Calculated properties

We ran HSE06 on r2SCAN geometries on the recoil ejection of Cl from the surface of Si(100)-(2×1), with one OH and one H on each dimer, and every OH on the same side of the row, then modified (OH replaced by Cl: 2.5 per nm²) (kick along the outward normal to the Cl atom, which has 1 Cl-Si bond to the surface and lies 0.16 Å below the highest atom, 1.18 nm² cell at 0 K) (remark: the same calculation in r2SCAN missed its lab check on differences between elements' cohesive energies) and found that its unrelaxed binding energy of Cl (cost of removal as a neutral atom, all atoms fixed) is 4.12 eV.